First-principles data

SevenNet-l3i5 (machine-learned potential) predicts that Ti4Mo2AlSn [R-3m] has a lowest zone-center optical phonon frequency (negative if imaginary) of 79.65 cm⁻¹.
SevenNet-l3i5 (machine-learned potential) predicts that Hf2Ta3WC6 [C2] has a lowest zone-center optical phonon frequency (negative if imaginary) of 81.58 cm⁻¹.
optB88-vdW gives Au<sub>2</sub>PdAg [F-43m] a lowest zone-center optical phonon frequency (negative if imaginary) of 111.2 cm⁻¹.
DFT-PBE gives HfO<sub>2</sub> [Pbca] a lowest zone-center optical phonon frequency (negative if imaginary) of 79.12 cm⁻¹, an average ε<sub>∞</sub> of 4.829 and a directionally averaged long-wavelength refractive index of 2.197. Experimentally, HfO2 (phase not stated) has an electronic permittivity of 4 (refractive index squared) and a refractive index of 2.08 (at 600 nm, 298 K).